First-principles data

| Crystal | Case | Method | Remark | Result |
|---|---|---|---|---|
| SrZrO3 in the perovskite structure with 1 H_i and 1 Zr-site In per 8 f.u. | space group P1, fully optimized lattice, most stable atomic arrangement found | DD-PBE0 on r²SCAN+rVV10 geometries | not checked against measurements | theoretical band gap 5.58 eV |
| P42/nmc-phase HfO2 whose cation sites are 12.5% La and whose anion sites are 6.25% F | no applied stress, one SQS realization with cell contents Hf28La4O60F4 | hybrid DFT (HSE06) | not checked against measurements; the tetragonal cell is distorted, and is tetragonal only on average | theoretical band gap (counting any defect levels) 5.88 eV |
| AP-stacked heterobilayer of GaSe-structured AlS over PtS2 with the AbC AccA stacking sequence | registry given bottom first, anions in caps, strained to a shared lattice constant a | rev-vdW-DF2 | not checked against measurements | theoretical band gap 1.49 eV |
| antipolar Pbca polymorph of Hf0.5Zr0.5O2 co-substituted with aluminum (6.25% of metal sites) and titanium (3.12% of metal sites) and compensated by oxygen vacancies (1.56% of oxygen sites) | no applied stress, one SQS realization with cell contents Zr15Hf14Al2TiO63 | DFT (r2SCAN) | not checked against measurements | theoretical band gap (counting any defect levels) 3.46 eV |
| polar orthorhombic (Pca21) ZrO2 with La on 6.25% of the cation sites and W on 3.12% of the cation sites | fully relaxed at zero stress, one Zr29La2WO64 special quasirandom structure, uniform switching path that exchanges the polar and spacer layers | HSE06 on r²SCAN+rVV10 geometries | - | theoretical band gap (at the transition state) 4.19 eV |
| ZrO2 (polar orthorhombic Pca2₁) doped with Er on 6.25% of the cation sublattice and charge-balanced by vacancies on 1.56% of O sites | (111) film, equibiaxial strain -2%, one SQS realization (Zr30Er2O63), lowest unconstrained path found for polarization switching in 32 f.u. | HSE06 on r²SCAN+rVV10 geometries | 4f levels left out | theoretical band gap (at the transition state) 5.21 eV |
| rutile-type TiO2–HfO2 superlattice with (101) interfaces | layers alternately 1 and 3 cation planes thick, stress-free, Pc space group | HSE06 on r²SCAN+rVV10 geometries | not checked against measurements | theoretical band gap 4.26 eV |
| calcium and silicon co-doped Al0.75Sc0.25N, hexagonal BN-like polymorph with planarity enforced, 2.08% and 2.08% of cation sites respectively | no applied stress, one SQS realization with cell contents Al34Sc12SiCaN48 | HSE06 on r²SCAN+rVV10 geometries | this method missed its lab check | theoretical band gap (counting any defect levels) 3.15 eV |
| antipolar orthorhombic (Pbca) Hf0.5Zr0.5O2 | clamped to the polar phase's (011) plane at 0% biaxial strain, in its own lowest orientation, one quasi-random Hf16Zr16O64 cell | HSE06 on r²SCAN+rVV10 geometries | not checked against measurements | theoretical band gap 5.65 eV |
| P21/c Hf0.5Zr0.5O2 with 6.25% of the cations replaced by Mg and 12.5% by Ta | no applied stress, one SQS realization with cell contents Hf13Zr13Ta4Mg2O64 | DFT (r2SCAN) | not checked against measurements | theoretical band gap (counting any defect levels) 4.02 eV |
| layered hexagonal Al0.75Sc0.25N (layers constrained to be planar) co-doped with 2.08% Hf on the cation sublattice and 2.08% C on the anion sublattice | no applied stress, one SQS realization with cell contents Al35Sc12HfCN47 | DFT (LDA) | the same calculation in HSE06 missed its lab check | theoretical band gap (counting any defect levels) 1.59 eV |
| HfSSe-on-HfS2 bilayer, AbC BcA stacked, with the HfSSe layer ordered S-Hf-Se upward | registry given bottom first, anions in caps, strained to a shared lattice constant a | HSE06 on r²SCAN+rVV10 geometries | not checked against measurements | theoretical band gap 1.25 eV |
| rock-salt SrO with 4 Mg for Sr in 16 formula units | one quasi-random cell, stress-free, space group P1 | DD-PBE0 on r²SCAN+rVV10 geometries | not checked against measurements | theoretical band gap 5.65 eV |
| Hf0.5Zr0.5O2 (polar orthorhombic Pca2₁) doped with Ho on 18.8% of the cation sublattice and charge-balanced by vacancies on 4.69% of O sites | no applied stress, one SQS realization with cell contents Hf13Zr13Ho6O61 | HSE06 on r²SCAN+rVV10 geometries | not checked against measurements; the polar phase is strongly distorted; a more distorted form of the stress-free polar phase is lower; 4f levels left out | theoretical band gap (counting any defect levels) 5.29 eV |
| 4-layer GaS with AbbA BccB CaaC AccA stacking | stacking listed bottom to top, anions in uppercase | rev-vdW-DF2 | not checked against measurements | theoretical band gap 1.75 eV |
| Co-doped rocksalt ZnO with 4.17% of the cation sites substituted | no applied stress, one SQS realization with cell contents Zn46Co2O48 | DFT (LDA) | the same calculation in HSE06 missed its lab check | theoretical band gap (counting any defect levels) 0.00 eV |
| Ba-doped tetragonal (P42/nmc) Hf0.5Zr0.5O2 with Ba on 3.12% of cation sites and compensating vacancies on 1.56% of O sites | lattice-matched to the polar phase's (111) plane under -3% biaxial strain, own minimum-energy orientation, cation disorder from a single Zr16Hf15BaO63 SQS | HSE06 on r²SCAN+rVV10 geometries | not checked against measurements; the tetragonal cell is distorted, and is tetragonal only on average | theoretical band gap (counting any defect levels) 5.63 eV |
| Sc-doped tetragonal (P42/nmc) ZrO2 with Sc on 12.5% of cation sites and compensating vacancies on 3.12% of O sites | lattice-matched to the polar phase's (111) plane under +2% biaxial strain, own minimum-energy orientation, cation disorder from a single Zr28Sc4O62 SQS | r²SCAN+rVV10 | not checked against measurements; the tetragonal cell is distorted, and is tetragonal only on average | theoretical band gap (counting any defect levels) 4.40 eV |
| polar orthorhombic (Pca21) Hf0.5Zr0.5O2 with Sr on 6.25% of the cation sites and Nb on 12.5% of the cation sites | stress-free, one quasi-random Hf13Zr13Nb4Sr2O64 cell | hybrid DFT (HSE06) | not checked against measurements | theoretical band gap (counting any defect levels) 4.70 eV |
| Zn and Ti co-doped wurtzite Al0.67Sc0.33N (2.08% and 2.08% of cation sites, respectively) | stress-free, single Al30Sc16TiZnN48 special quasirandom structure, collective polarization reversal through the hexagonal-BN-like intermediate | HSE06 on r²SCAN+rVV10 geometries | - | theoretical band gap (at the transition state) 2.84 eV |
| polar orthorhombic (Pca21) ZrO2 with Al on 3.12% of the cation sites and V on 3.12% of the cation sites | unstressed, one Zr30AlVO64 SQS, +P to −P along the lowest unconstrained path located, 32 f.u. switched | HSE06 on r²SCAN+rVV10 geometries | - | theoretical band gap (at the transition state) 3.56 eV |
| tetragonal (P42/nmc) Hf0.25Zr0.75O2 with Ba on 3.12% of the cation sites and compensating vacancies on 1.56% of the O sites | stress-free, one quasi-random Zr24Hf7BaO63 cell | DFT (r2SCAN) | not checked against measurements | theoretical band gap (counting any defect levels) 4.45 eV |
| polar orthorhombic (Pca21) Hf0.5Zr0.5O2 with Sr on 3.12% of the cation sites and compensating vacancies on 1.56% of the O sites | (001) film at +2% biaxial strain, one quasi-random Zr16Hf15SrO63 cell, uniform polarization reversal with oxygen crossing the cation planes, through Pbcm | HSE06 on r²SCAN+rVV10 geometries | - | theoretical band gap (at the transition state) 4.63 eV |
| Ga/F co-doped SrZrO3 perovskite (1 Ga replacing Zr and 1 F replacing O per 8 f.u.) | space group P1, fully optimized lattice, most stable atomic arrangement found | HSE06 on r²SCAN+rVV10 geometries | not checked against measurements | theoretical band gap 5.32 eV |
| Mg:Hf0.5Zr0.5O2, tetragonal P42/nmc, 3.12% cation-site substitution with 1.56% compensating and 1.56% additional uncompensated O-site vacancies | no applied stress, one SQS realization with cell contents Zr16Hf15MgO62 | DFT (LDA) | not checked against measurements | theoretical band gap (counting any defect levels) 1.22 eV |
| Hf0.5Zr0.5O2 (polar orthorhombic Pca2₁) doped with Er on 6.25% of the cation sublattice and charge-balanced by vacancies on 1.56% of O sites | Hf15Zr15Er2O63 SQS (one configuration), (111) film strained biaxially by 0%, collective polarization reversal, anions crossing the cation planes, Pbcm-mediated | HSE06 on r²SCAN+rVV10 geometries | 4f levels left out | theoretical band gap (at the transition state) 4.88 eV |
| Ga-doped tetragonal (P42/nmc) Hf0.75Zr0.25O2 with Ga on 12.5% of cation sites and compensating vacancies on 3.12% of O sites | no applied stress, one SQS realization with cell contents Hf21Zr7Ga4O62 | DFT (LDA) | not checked against measurements; the tetragonal cell is distorted, and is tetragonal only on average | theoretical band gap (counting any defect levels) 3.81 eV |
| (Mg, Nb)-codoped t-HfO2 (P42/nmc) with dopants on 3.12% and 6.25% of cation sites, respectively | no applied stress, one SQS realization with cell contents Hf29Nb2MgO64 | HSE06 on r²SCAN+rVV10 geometries | not checked against measurements | theoretical band gap (counting any defect levels) 4.95 eV |
| noncentrosymmetric orthorhombic Pca2₁ polymorph of ZrO2 | (011)-oriented layer strained biaxially by +3%, whole-crystal polarization flip in which oxygen goes through the planes of metal atoms, by way of Pbcm | HSE06 on r²SCAN+rVV10 geometries | - | theoretical band gap (at the transition state) 5.45 eV |
| bilayer of GaSe-type GaInS2 (S-Ga-In-S from the bottom) on HfSe2 in AbC AbbA stacking | registry given bottom first, anions in caps, strained to a shared lattice constant a | rev-vdW-DF2 | not checked against measurements | theoretical band gap 0.48 eV |
| vacancy-compensated In-doped HfO2 in the antipolar Pbca structure, 6.25% In on cation sites, 1.56% V_O on O sites | lattice-matched to the polar phase's (001) plane under -2% biaxial strain, own minimum-energy orientation, cation disorder from a single Hf30In2O63 SQS | HSE06 on r²SCAN+rVV10 geometries | not checked against measurements | theoretical band gap (counting any defect levels) 5.21 eV |
| cubic rocksalt (B1) AlN with lithium and phosphorus substituting 16.7% and 16.7% of the cations, respectively | no applied stress, one SQS realization with cell contents Al32Li8P8N48 | HSE06 on r²SCAN+rVV10 geometries | this method missed its lab check | theoretical band gap (counting any defect levels) 3.55 eV |